Q: What does r2SCAN give for Al4Ni2CoRu (Amm2) (remark: doubtful: it includes the strain energy of another functional's geometry)?
A: The formation energy per atom is -0.70 eV per atom.

Task: estimate the rMS-RPBEl result for SbGa4NAs4 (R3m).
Answer: near-Fermi-level density of states (DOS, window half-width ≈ 0.2 eV) 0.029 states/eV per atom

Q: What does MACE-MPA-0 (machine-learned potential) give for HgZn2SSe2 (Cmc21)?
A: The VRH shear modulus G is 21.29 GPa, the Young's modulus E in the Hill approximation is 56.46 GPa, the Hill-averaged Poisson ratio is 0.326, the polycrystalline P-wave velocity is 3.751 km s⁻¹, the polycrystalline transverse sound velocity is 1.907 km s⁻¹ and the Debye temperature ΘD from the average sound velocity is 218.7 K.

Task: estimate the r2SCAN result for MnRb3Cl5 (I4/mcm) (in the Cs3MnCl5 lattice).
Answer: C44 5.09 GPa, largest on-site spin moment 4.408 μB, Hill-averaged Poisson ratio 0.240, polycrystalline P-wave velocity 2.288 km s⁻¹, polycrystalline transverse sound velocity 1.339 km s⁻¹ and Debye temperature ΘD from the average sound velocity 134.8 K

Q: What does r2SCAN give for Bi2CoSr3O9 (P-3m1)?
A: The near-Fermi-level density of states (DOS, window half-width ≈ 0.4 eV) is 0.117 states/eV per atom, the spin polarisation near the Fermi level is -13.37 % and the largest on-site spin moment is 1.313 μB.

Task: estimate the HSE06 result for Al5AgIrY (C2/m) ([010] axis strained uniaxially by +2%).
Answer: near-Fermi-level density of states (DOS, window half-width ≈ 0.4 eV) 0.278 states/eV per atom, energy relative to the unstrained structure 2.503 meV per atom and σ (uniaxial, tension positive) 2.218 GPa

Task: estimate the r2SCAN result for bcc strontium (+1.5% equibiaxial strain in (111), other strain components zero).
Answer: ⟨dNN⟩ 4.167 Å, minimum distance from Sr to its nearest neighbors 4.167 Å and maximum first-shell Sr–neighbour separation r_max 4.223 Å

Q: What does r²SCAN+D3(BJ) give for C9H5N (P-1)?
A: The calculated lowest direct bandgap is 3.162 eV.